Q: What does r2SCANh give for Ag₈BiGa₇O₁₆ [P1]?
A: The atomic volume is 14.0 Å3/atom.

Task: estimate the r2SCAN result for Ag₂CuSbTe₄ [I-4].
Answer: atomic volume 31.3 Å3/atom

Q: What does r2SCANh give for In₃AsS₂ [Pmma]?
A: The atomic volume is 28.8 Å3/atom.

Task: estimate the r2SCAN+rVV10 result for LiScSb [P4/nmm].
Answer: atomic volume 20.7 Å3/atom